Calculated properties

r2SCAN meta-GGA predicts that silver replacing iridium (8-fold site) in Hf4Ir3Cu [I4/mmm, tetragonal] (1 of 12 replaced) has a density of states within about 0.4 eV of the Fermi level of 0.571 states/eV per atom.
r2SCAN meta-GGA gives neutral cobalt on the palladium site in Zr4CoPd [P4/mcc, tetragonal] (24-site supercell) a density of states within about 0.4 eV of the Fermi level of 1.132 states/eV per atom.